Simulation summary

crystal & symmetry & method & mean atomic volume [A^3/atom] \\
\hline
CdAl$_4$As$_4$S & No. 160 & DFT (r2SCAN) & 23.3 \\